Calculated properties

Calculations on a Sn–Y defect pair (Sn_{Hf}–Y_{Hf}) in m-HfO₂ (charge +1, spin 1, about C1 symmetry, nucleus: Hf with 7 O at 2.01 to 2.34 Å, 3.8 Å from the atom with the most spin) with DD-PBE0 on HSE06 geometries (remark: the isotropic part lacks core polarization) yield an isotropic hyperfine coupling constant of ¹⁷⁷Hf of -12.4 MHz and a dipolar ¹⁷⁷Hf hyperfine coupling constant T (A∥ = a_iso + 2T) of 0.52 MHz.